DFT results

Q: What does r2SCAN give for interstitial H in a non-crystalline In-Sn-Zn mixed oxide (In:Sn:Zn = 1:1:1 by moles of metal) (mean over O sites bonded to 2 In + 1 Sn) (remark: a learned potential made the glass; not checked against measurements)?
A: The ΔE relative to the O-site average, q = +1 is -0.03 eV.

Task: estimate the HSE06 result for the vacancy–germanium complex (V_O–Ge_Al) in alpha-aluminum oxide in R-3c (net spin 0 μB at charge -1 and 1 μB at charge -2) (remark: such values missed their lab check).
Answer: Franck–Condon shift dFC in charge state -1, from the geometry of charge state -2 1.61 eV and Franck–Condon shift dFC in charge state -2, from the geometry of charge state -1 2.13 eV

Q: What does DD-r2SCAN give for the hydrogen–niobium complex (H_i–Nb_Hf) in monoclinic hafnia (net spin 1 μB at charge +1 and 0 μB at charge 0, in a metastable form at charge +1) (remark: a lower electronic state was found; the host also self-traps holes; such values missed their lab check)?
A: The vertical luminescence energy for valence-band hole capture, initial defect charge 0 is 1.06 eV and the vertical photoionization energy for hole emission from charge state +1 is 6.57 eV.

Task: estimate the optB88-vdW on rev-vdW-DF2 geometries result for an ordered monolayer of the thiol C6H6S (R-SH → RS* + ½ H2, R = phenyl) on clean Ir(111) single-crystal surface (remark: this kind of calculation missed its lab check).
Answer: grafting density σ with minimum energy per molecule (σ = 3.93, 4.49 or 5.24) 3.93 molecules/nm²

Task: estimate the rev-vdW-DF2 result for the band of the antisymmetric C-H stretch of CH3 bonded to Si (4 modes per cell) at the reacting site after the step O-H* + SiMe3(OEt) → O-SiMe2(OEt)* + CH4 on amorphous SiO2 with 4.1 OH/nm² (1.5 nm² cell) (remark: such values missed their lab check in r2SCAN+rVV10; one small patch, and a learned potential made the glass; the product may have lower forms).
Answer: intensity-weighted harmonic frequency ΣI_iω_i/ΣI_i 3024 cm-1

Task: estimate the HSE06 (relaxed in HSE06) result for fluorine substituting for oxygen in amorphous indium zinc oxide with In:Zn = 1:2 (at an O site originally bonded to Zn at 1.95 Å, Zn at 1.98 Å, In at 2.17 Å, In at 2.28 Å) (remark: a learned potential made the glass; not checked against measurements; one site in one model; may include the glass's own relaxation).
Answer: Fermi level, counted upwards from the conduction band minimum, at which the ion takes two electrons and parts into a neutral O vacancy and a distant ion (charge +1) 0.91 eV

Q: What does r2SCAN ΔSCF give for an O atom (neighbours Zn at 1.90 Å (which has 4 O), Zn at 1.95 Å (4 O), Zn at 1.96 Å (4 O), In at 2.16 Å (6 O); 2.7 Å from the defect) at an O vacancy holding one H (charge -1; as H on metal; the missing O was bonded to 2 In, 1 Ga and 1 Zn; nearest metals In at 1.8 Å, In at 2.2 Å, Ga at 2.4 Å, Zn at 2.8 Å and Zn at 3.4 Å) in non-crystalline In–Ga–Zn oxide with [In]:[Ga]:[Zn] = 2:1:3 (remark: not checked against measurements; a learned potential made the glass; it may ionize in a larger cell; metals trap two of the electrons, and in HSE06 such forms are almost never as stable as charge +1; includes a lasting rearrangement of the glass; without the cell's charged background, about 0.2 eV higher per unit of positive charge)?
A: The EB(O 1s) − ⟨EB(O 1s, defect-free film)⟩ is 0.11 eV.

Task: estimate the r2SCAN result for an In atom (with a share of the trapped electrons; neighbours O at 2.04, 2.23, 2.25, 2.37 and 2.39 Å; nearest metal In at 2.87 Å; 1.96 Å from the defect) at an O vacancy (charge 0; the missing O was bonded to 3 In and 1 Ga; nearest metals In at 1.8 Å, In at 2.0 Å, Ga at 2.1 Å, In at 2.7 Å and Ga at 3.7 Å) in amorphous ternary oxide containing indium and gallium in a mole ratio of 3 to 1 (remark: not checked against measurements; a learned potential made the glass; it may ionize in a larger cell; with the core hole its sign may differ).
Answer: initial-state contribution to the In 1s binding energy shift from the average over In atoms in the defect-free film 0.07 eV and In 1s binding energy shift in the initial-state approximation, relative to the same atom without the defect 0.29 eV

Q: What does PBEsol on HSE06 geometries give for C on Ge's site next to a vacancy of Ge in diamond-cubic Ge in Fd-3m (at the measured lattice, charge -3, spin 1/2, about Cs symmetry, nucleus: Ge with 4 Ge at 2.45 Å, 6.43 Å from the atom with the most spin, mean of 3 alike)?
A: The atomic spin population (Voronoi partitioning) is 0.010 electrons.

Task: estimate the r2SCAN+rVV10 result for an MFM capacitor at 0 V (ferroelectric: tetragonal P4mm PbZr0.5Ti0.5O3 (001), both electrodes: Rh (001)) (16 cation planes thick, ending in (Zr,Ti)O2 below and PbO above, ordered alloy, fcc Rh strained to fit the film, single domain, polarized toward the top interface, planes counted from the interface that the polarization points away from) (remark: not checked against measurements; the electrode is strained by up to 6.0%).
Answer: average Bader charge of the cations in cation plane 7 2.46 e, average Bader charge of the cations in cation plane 8 1.40 e, average Bader charge of the cations in cation plane 9 2.46 e, average Bader charge of the cations in cation plane 10 1.40 e, average Bader charge of the cations in cation plane 11 2.46 e and average Bader charge of the cations in cation plane 12 1.40 e

Q: What does LAK on r2SCAN geometries give for an O atom (bonded to 3 Ga; 2.59 Å from the defect) at interstitial H (charge -1; as H on metal; nearest metals Ga at 1.5 Å, Ga at 2.4 Å, Ga at 3.1 Å, Ga at 3.2 Å and Ga at 3.3 Å) in Ga2O3 in the amorphous phase (remark: such values missed their lab check; a learned potential made the glass; usually not the lowest form at this charge)?
A: The ¹⁷O quadrupole coupling constant (C_Q) is 5.06 MHz.

Task: estimate the r2SCAN+rVV10//rev-vdW-DF2 result for the surface reaction BF_ads + H_ads → HF_ads + B_ads on Rh(100) (remark: the same calculation in rev-vdW-DF2 missed its lab check).
Answer: barrier height from the separately adsorbed reactants 2.15 eV